DFT results

α-Ge, interstitial manganese atom | HSE (remark: an unsure finite-size correction; a lower state may be missing; this method missed its lab check on levels) | FWHM at 300 K of the luminescence from hole capture by a centre of charge +1: 0.22 eV
tetragonal BaTiO3, interstitial magnesium atom | DD-RSH-CAM (remark: the perfect host is probably unstable at 0 K; a lower state may be missing; this method missed its lab check on levels) | FWHM at 300 K of the luminescence from hole capture by a centre of charge +1: 0.73 eV
cubic ZnTe, hafnium substitutional on zinc | DD-RSH-CAM | PL band width W(300 K) for electron capture by the +2 state: 0.23 eV
alpha-GaN, molybdenum substitutional on gallium | DD-RSH-CAM | PL band width W(300 K) for electron capture by the +2 state: 0.58 eV